When GeTa2O6 (Cc) is calculated with r²SCAN, the spontaneous polarisation is 27.5 μC/cm2, the upper limit of the energy barrier to polarisation reversal is 3.8 meV/atom, the upper bound on the polar well depth is 3.8 meV/atom, the intrinsic coercive field Ec (upper bound) is 2.7 MV/cm and the nonpolar reference energy per atom above the polar state is 3.8 meV/atom.